According to HSE06, monoclinic ordered Hf$_{0.7}$Ti$_{0.3}$O$_{2}$ (P2/c) has a calculated least direct gap of 5.17 eV, a density of 8.24 g/cm³ and an energy above competing phases of 26 meV/atom.
When ScO(OH) (orthorhombic, Cmcm) is measured, the density is 3020 kg/m³. At the PBE0 level, InOOH-type scandium oxyhydroxide shows a calculated least direct gap of 7.22 eV, a density of 3.42 g/cm³ and an energy above competing phases of 18 meV/atom.
At the HSE06 level, cubic Cs$_{3}$TaS$_{4}$ (cesium tantalum sulfide) (P2$_{1}$3) shows a calculated least direct gap of 4.02 eV, a density of 3.87 g/cm³ and an energy above competing phases of 24 meV/atom.
At the r2SCANh level, monoclinic Ag$_{2}$MnS$_{2}$ (silver manganese sulfide) (Cc) shows a calculated least direct gap of 2.60 eV and a density of 4.96 g/cm³.